DFT results

formula, symmetry, theory, result
yttrium nickel phosphide YNi₄P₃, "P4/mmm, tetragonal", r²SCAN, C11 285 GPa; C12 88.7 GPa; C13 123 GPa; C33 266 GPa; C44 90.6 GPa; C66 59.9 GPa
radium bismuth fluoride RaBi₂F₈, "C2/m, monoclinic", r²SCAN, ΔHf -3.05 eV/atom
LaZnSi2, I41/amd, r²SCAN, volume-normalized absorption cross section of a small nanosphere in water (400–700 nm) 14 μm²/μm³; volume-normalized absorption cross section of a small nanosphere in water (700–1350 nm) 4.0 μm²/μm³
C19H24N4O2, P1, r2SCAN+rVV10, C24 1.9 GPa; C25 0.6 GPa; C26 1.5 GPa; C34 -2.1 GPa; C35 -3.8 GPa; C36 -0.2 GPa
Ba3MnTi2O9, P63mc, HSE, maximum magnitude of the atomic-sphere moment μ(Mn) 2.64 μB
Sc-Ni-Cu-Ga compound ScNiCuGa, "F-43m, cubic", r²SCAN, imaginary part of the interband dielectric function at 3 eV 8.7; imaginary part of the interband dielectric function at 5 eV 9.7
La-Co-Ga-Bi compound La₂CoGaBi, "P4/mmm, tetragonal", r2SCAN+rVV10, mean net atomic charge of La from Bader analysis 1.27 e; mean net atomic charge of Co from Bader analysis -0.97 e; mean net atomic charge of Ga from Bader analysis -0.16 e; mean net atomic charge of Bi from Bader analysis -1.42 e
sodium indium chloride Na₅InCl₈, "Cmmm, orthorhombic", r2SCAN+rVV10, mean atomic volume 24.4 Å^3/atom